Computed values

Bi₂Ge₂S₅ (space group P3̄m1, No. 164) | r2SCAN+rVV10 | volume: 23.2 Å³/atom
Mn₂₀Al₃C₆ (space group C2, No. 5) | r²SCAN | volume: 11.0 Å³/atom
CuTiTeO₅ (space group P2₁2₁2₁, No. 19) | r2SCAN+rVV10 | volume: 12.0 Å³/atom
LiBaRuF₆ (space group P2₁/c, No. 14) | r²SCAN | volume: 13.7 Å³/atom